DFT results

compound; symmetry; theory; formation energy [eV/atom]; measured
KSc4SbAs2Te2; R-3m, rhombohedral; r²SCAN; -1.4; -
Cs2PtTe2S; P-1; r²SCAN; -0.9; -
Sr2CuZn; P63/mmc, hexagonal; r2SCAN+rVV10; -0.1; -
RbBa2TaNb2O10; Cmcm, orthorhombic; r²SCAN; -3.0; -
MgZnGaS3Cl; Pm; HSE06; -1.2; -
beta-MgMoO4; C2/m, monoclinic; r2SCAN+U; -2.4; formation enthalpy = -1400.1 kJ/mol, or -2.4185 eV/atom (298 K)
K2CdH4; Pnma; HSEsol; -0.2; -
MoFe42Si13As2; I4mm; r²SCAN; -0.2; -
Li3Cu4Te4; P4mm, tetragonal; r²SCAN; -0.5; -
Hf16Ni31CdAl16; I-43m, cubic; r²SCAN; -0.6; -
CaHgO2; R-3m, rhombohedral; r²SCAN; -1.9; -
KIrSeS; P-3m1, trigonal; r²SCAN; -0.8; -